Computed values

r²SCAN+D3(BJ) gives Sn2S3Se in P-3m1, #164 a unit-cell edge length a of 7.398 Å, a lattice constant c of 6.043 Å, a ρ of 4.783 g/cc, a mean nearest-neighbour distance of 2.596 Å and an average distance from Se to its 3 nearest neighbors of 2.678 Å.
GGA-PBEsol predicts that RhPb2 in I4/mcm has a ρ of 13.25 g/cc, a mean nearest-neighbour distance of 2.886 Å, a unit-cell edge length a of 6.680 Å, a lattice constant c of 5.811 Å and an average distance from the Pb site to its 15 nearest neighbors of 3.333 Å. As measured, it has a = 6.664, c = 5.865 Å (C16 type).
MACE-MPA-0 (machine-learned potential) gives Ba3GaO5 in I4/mcm, #140 an elastic stiffness c44 of 17.41 GPa, a highest phonon frequency at q = 0 for the cell used in the calculation of 570.8 cm⁻¹, a Voigt-Reuss-Hill Poisson ratio ν_VRH of 0.351, a polycrystalline longitudinal sound velocity of 3.950 km/s, a polycrystalline transverse sound velocity of 1.894 km/s and a Debye temperature derived from elastic moduli of 241.4 K.
SCAN+rVV10 predicts that Nb6Mo4CoRu in I4/mmm (remark: doubtful: it includes the strain energy of another functional's geometry) has an energy of mixing ΔE_mix (reference states: Nb3Mo2Co and Nb3Mo2Ru, both in space group P4/mmm) of -29.74 meV/atom.
MS-B86bl gives Y2Mn4SnSi3 in Amm2, #38 an average DOS within approximately ±0.2 eV of the Fermi level of 0.482 states/eV per atom, a spin polarization around the Fermi energy of -26.85 % and a maximum atom-resolved spin moment of 2.330 Bohr magnetons.
SG4 gives Hf2Nb5 in R-3m, #166 a cell volume per atom of 18 Å3/atom.
r²SCAN predicts that LaCd2 in P6/mmm has a computed band gap of 0.0 eV.
HSEsol predicts that GeSiO4 in Cmmm, #65 (under an applied pressure of 8 GPa) has a computed band gap of 5.6 eV.
PET-OMat-S (machine-learned potential) predicts that La2RuPd in P4/mmm, #123 (remark: without LO-TO splitting) has a highest phonon wavenumber at q = 0 (without LO–TO splitting) of 146 cm⁻¹.
evGW0@r²SCAN predicts that Si3GeTe4I4 in P1, #1 has a computed band gap of 2.0 eV.
GGA-PBEsol gives D03 Cu3Al (+1% [001] uniaxial strain) (remark: without LO-TO splitting) a highest phonon wavenumber at q = 0 (without LO–TO splitting) of 298 cm⁻¹.
MACE-MPA-0 (machine-learned potential) predicts that CaF2-type nickel disilicide (+2.25% [110]/[001] shear strain) has a strain energy of 1.197 meV/atom and a shear stress component of 1.267 GPa.
HSE predicts that CaSc2Pd3 in P4/mmm, #123 has a min. optical phonon freq. at Γ (imag. as negative) of 59.40 cm⁻¹.
rev-vdW-DF2 gives Ge2SSe2Te in P3m1, #156 an average DOS within approximately ±0.2 eV of the Fermi level of 0.519 states/eV per atom.
r²SCAN gives Sr2Ag in I4/mmm, #139 (remark: doubtful) an average DOS within approximately ±0.2 eV of the Fermi level of 0.893 states/eV per atom.
LDA gives NiCuTe in F-43m, #216 (under an applied pressure of 5 GPa) (remark: without LO-TO splitting) a highest phonon wavenumber at q = 0 (without LO–TO splitting) of 250 cm⁻¹.
HSE gives SrCo2As2 in I4/mmm, #139 (remark: doubtful: it relaxed to a cell whose proportions differ from the given one's by over 8%) an average DOS within approximately ±0.2 eV of the Fermi level of 0.312 states/eV per atom, a spin polarization around the Fermi energy of 7.48 % and a maximum atom-resolved spin moment of 1.144 Bohr magnetons.
EAM (force field) gives Pt2AuCu in P4/mmm, #123 a cell volume per atom of 14 Å3/atom.
HSE12 gives NbAl in Fd-3m, #227 (remark: without LO-TO splitting) a highest phonon wavenumber at q = 0 (without LO–TO splitting) of 309 cm⁻¹.
PBEsol on HSE06 bands with spin–orbit coupling predicts that MgZnO2 in P-6m2, #187 has a directionally averaged electron mobility at 300 K of 227.2 cm²/Vs, a basal-plane electron mobility at 300 K of 238.4 cm²/Vs, an electron mobility parallel to c at 300 K of 204.9 cm²/Vs, a μn (∥ strain plane, avg., 300 K) of 221.7 cm²/Vs and an electron mobility perpendicular to the strained plane at 300 K of 238.4 cm²/Vs.
r²SCAN gives BeGeP2 in I-42d a cell volume per atom of 17 Å3/atom.
MACE-MPA-0 (machine-learned potential) gives SrCuGa in P4/nmm, #129 (remark: without LO-TO splitting) a highest phonon wavenumber at q = 0 (without LO–TO splitting) of 166 cm⁻¹.
DD-r²SCANH predicts that HgSc2Se2Te2 in C2 has a computed band gap of 2.0 eV.
TM gives Ti5Si in R32, #155 a cell volume per atom of 16 Å3/atom.